Calculated properties

| formula | symmetry | system | method | remark | result |
|---|---|---|---|---|---|
| Cd2SSe | P3m1 | +2.25% biaxial strain in the (0001) plane | Stillinger-Weber (force field) | - | strain-induced change in total energy 9.964 meV/atom; average in-plane normal stress (+ tensile, − compressive) 2.631 GPa |
| Mg4SeTe3 | P3m1 | -0.5% biaxial strain in the (0001) plane | PBE | - | strain-induced change in total energy 0.328 meV/atom; average in-plane normal stress (+ tensile, − compressive) -0.315 GPa |
| NbMnSi | P-62m | +3% biaxial strain in the (0001) plane | PET-OMat-S (machine-learned potential) | - | strain-induced change in total energy 18.41 meV/atom; average in-plane normal stress (+ tensile, − compressive) 7.448 GPa |
| Si | #217 | ε_[001] = +1.2%, uniaxial | SevenNet-l3i5 (machine-learned potential) | - | strain-induced change in total energy 0.946 meV/atom; σ (uniaxial, tension positive) 1.121 GPa |
| cubic AlF3 | - | ε_biax = +1% in the (001) plane | LDA | - | strain-induced change in total energy 2.525 meV/atom; average in-plane normal stress (+ tensile, − compressive) 3.547 GPa |
| 4H-CSi | #186 | [11-20], [1-100] shear strain component = +3.6% | GFN1-xTB (tight binding) | - | strain-induced change in total energy 6.250 meV/atom; τ 4.925 GPa |
| ordered Sc0.875In0.125N | #10 | +3% biaxial strain in (001), no Poisson relaxation | PET-OMat-S+D3(BJ) (machine-learned potential) | - | strain-induced change in total energy 30.38 meV/atom; average in-plane normal stress (+ tensile, − compressive) 13.35 GPa |
| HfSSe | - | 2D sheet, +1.5% in-plane biaxial strain | PET-MAD-S 1.6 (machine-learned potential) | - | strain-induced change in total energy 4.796 meV/atom; average in-plane stress (tensile positive) 1.231 N/m |
| AlC2GeSc4 | #187 | ε_[0001] = +1.5%, uniaxial | PET-OMat-S (machine-learned potential) | - | strain-induced change in total energy 2.147 meV/atom; σ (uniaxial, tension positive) 2.651 GPa |
| Ni2PdRuSi4 | #6 | +2.25% [010] uniaxial strain, lateral dimensions fixed | PET-OMAD-S (machine-learned potential) | - | strain-induced change in total energy 3.968 meV/atom; σ (uniaxial, tension positive) 4.168 GPa |
| ScGeSbTe4 | Cmme | -0.8% biaxial strain in the (001) plane | MACE-MPA-0 (machine-learned potential) | - | strain-induced change in total energy 0.879 meV/atom; average in-plane normal stress (+ tensile, − compressive) -0.581 GPa |
| AsGa6P5 | #156 | ε_biax = +1% in the (0001) plane | PBE+D3 | - | strain-induced change in total energy 2.347 meV/atom; average in-plane normal stress (+ tensile, − compressive) 1.795 GPa |
| MoTe2 | - | 2D sheet, -0.5% in-plane biaxial strain | r2SCAN | - | strain-induced change in total energy 0.790 meV/atom; average in-plane stress (tensile positive) -0.552 N/m |
| Br2PPb2Rb | #187 | ε_biax = +1% in the (0001) plane | PET-MAD-S 1.6 (machine-learned potential) | - | strain-induced change in total energy 0.974 meV/atom; average in-plane normal stress (+ tensile, − compressive) 0.477 GPa |
| Li2O5SiTi | #129 | ε_biax = +0.75% in the (001) plane | rigid-ion Morse (force field) | doubtful: it relaxed to a cell whose proportions differ from the given one's by over 8% | strain-induced change in total energy 0.805 meV/atom; average in-plane normal stress (+ tensile, − compressive) 1.765 GPa |
| Co2Cu | #164 | +2% biaxial strain in (0001), no Poisson relaxation | MEAM (force field) | - | strain-induced change in total energy 11.97 meV/atom; average in-plane normal stress (+ tensile, − compressive) 7.961 GPa |
| xenotime O4PY | #141 | [100], [001] shear strain component = +4.5% | PBEsol | - | strain-induced change in total energy 5.489 meV/atom; τ 3.291 GPa |
| Ag2NiSn | #25 | ε_biax = +1.5% in the (001) plane | SevenNet-l3i5 (machine-learned potential) | - | strain-induced change in total energy 2.180 meV/atom; average in-plane normal stress (+ tensile, − compressive) 1.353 GPa |
| AlCu | P21/m | -2% biaxial strain in the (010) plane | PBEsol | doubtful | strain-induced change in total energy 7.972 meV/atom |
| Ba2O6SnTi | #123 | ε_biax = +1% in the (001) plane | rigid-ion Morse (force field) | - | strain-induced change in total energy 2.059 meV/atom; average in-plane normal stress (+ tensile, − compressive) 2.418 GPa |
| Sr2HfTiO6 | P4/mmm | +1% uniaxial strain along [110] | PBEsol | - | strain-induced change in total energy 1.168 meV/atom; σ (uniaxial, tension positive) 3.084 GPa |
| LiMn2NaS4 | #6 | ε_biax = -3% in the (001) plane | MACE-MPA-0 (machine-learned potential) | - | strain-induced change in total energy 8.573 meV/atom; average in-plane normal stress (+ tensile, − compressive) -2.067 GPa |
| HgO | P3221 | +1.5% biaxial strain in the (0001) plane, other dimensions held | MACE-MPA-0+D3(BJ) (machine-learned potential) | - | strain-induced change in total energy 1.827 meV/atom; average in-plane normal stress (+ tensile, − compressive) 1.099 GPa |
| C2Ti3 | #160 | +3% biaxial strain in (0001), no Poisson relaxation | GFN1-xTB (tight binding) | - | strain-induced change in total energy 31.80 meV/atom; average in-plane normal stress (+ tensile, − compressive) 12.63 GPa |
| 15R-ZnS | R3m | +3.38% shear strain between [1-100] and [0001] | Stillinger-Weber (force field) | - | strain-induced change in total energy 1.514 meV/atom; τ 0.751 GPa |
| tetragonal BaO3Ti | #99 | ε_biax = +1.5% in the (100) plane | rigid-ion Morse (force field) | doubtful | strain-induced change in total energy 3.570 meV/atom; average in-plane normal stress (+ tensile, − compressive) 2.911 GPa |
| Al4Be5Fe2 | #12 | +2.4% biaxial strain in (001), no Poisson relaxation | PET-OMat-S (machine-learned potential) | - | strain-induced change in total energy 13.14 meV/atom; average in-plane normal stress (+ tensile, − compressive) 7.318 GPa |
| ordered Cd0.5Zn0.5S | #156 | +2% biaxial strain in (0001), no Poisson relaxation | WC | - | strain-induced change in total energy 7.183 meV/atom; average in-plane normal stress (+ tensile, − compressive) 2.739 GPa |
| O4SiTi | #5 | ε_biax = +1% in the (010) plane | PBEsol | - | strain-induced change in total energy 0.344 meV/atom; average in-plane normal stress (+ tensile, − compressive) 0.505 GPa |
| HgO3Pb | #155 | ε_biax = -2% in the (0001) plane | PBE | - | strain-induced change in total energy 7.967 meV/atom; average in-plane normal stress (+ tensile, − compressive) -4.011 GPa |
| tetragonal BiOI | P4/nmm | +0.8% biaxial strain in the (001) plane | PBE+D3(BJ) | - | strain-induced change in total energy 1.116 meV/atom; average in-plane normal stress (+ tensile, − compressive) 0.978 GPa |
| AsAuCa2 | #225 | ε_biax = -1.5% in the (110) plane | PBE | - | strain-induced change in total energy 3.619 meV/atom; average in-plane normal stress (+ tensile, − compressive) -1.646 GPa |